First-principles data

r²SCAN predicts that monoclinic Fe3P4Se2 in #14 has a D_calc of 5.99 g cm⁻³, a formation energy with respect to competing phases of 4 meV per atom and an energy of cohesion of 4.02 eV/atom.